Within r2SCAN, W2Si [Fddd] is found to have a formation energy of -0.15 eV per atom.